Si dangling bond with three C back bonds near the interface of SiO₂ on 4H-SiC{0001} polar faces, 0.8 Å into the 4H-SiC from interface 1, the Si face, (0001), of 4H-SiC against SiO2, total charge 0, reaction: Si• + H2 → Si-H + H by HSE06 + transition-state theory with a kT/h prefactor (remark: one path at one site in one model; the released atom ends up bonded, not free; this method missed its lab check) → log10 of the zero-point-corrected forward rate per second (at 125 °C) 2.2, log10 of the zero-point-corrected forward rate per second (at 400 °C) 6.8, log10 of the zero-point-corrected reverse rate per second (at 125 °C) -10.9, log10 of the zero-point-corrected reverse rate per second (at 400 °C) -1.0
Si DB (Si_3 back-bonded) near SiO₂/Si₀.₇₅Ge₀.₂₅(001), with Si₀.₇₅Ge₀.₂₅ strained to Si, 0.8 Å into the Si0.75Ge0.25 from interface 2, total charge 0, reaction: Si-H → bare Si + H in a nearby bond by RPBE + transition-state theory with a kT/h prefactor (remark: one path at one site in one model; the same calculation in HSE06 missed its lab check) → log10 of the zero-point-corrected forward rate per second (at 125 °C) -13.9, log10 of the zero-point-corrected forward rate per second (at 400 °C) -2.7
a Si dangling bond (backed by two Si and one O) near the interface of SiO2 on Si(001), 1.2 Å into the Si from interface 1, total charge 0, reaction: Si-H → H in one of that atom's back bonds by r2SCAN + transition-state theory with a kT/h prefactor (remark: one path at one site in one model; the same calculation in HSE06 missed its lab check) → log10 of the zero-point-corrected forward rate per second (at 125 °C) -11.7, log10 of the zero-point-corrected forward rate per second (at 400 °C) -1.4
regular Si-O bond near the interface of Si4O5N2 on Si(001), 0.7 Å into the Si from interface 1, total charge 0, reaction: Si-O + HF → Si-F + H-O by RPBE + transition-state theory with a kT/h prefactor (remark: one path at one site in one model; not checked against measurements) → log10 of the zero-point-corrected forward rate per second (at 125 °C) 9.1, log10 of the zero-point-corrected forward rate per second (at 400 °C) 10.9, log10 of the zero-point-corrected reverse rate per second (at 125 °C) -1.9, log10 of the zero-point-corrected reverse rate per second (at 400 °C) 4.4